HSE06 gives HgReCl6 (C2) a calculated energy gap of 2.6 eV.
r2SCAN gives TaNb4Fe4Si4 (No. 87) a calculated energy gap of 0.0 eV.
DD-r²SCANH with spin-orbit coupling gives ilmenite-type calcium metaplumbate (No. 148) a calculated energy gap of 3.6 eV.
r2SCAN predicts that HfSnN2 (R3m) has a calculated energy gap of 1.1 eV.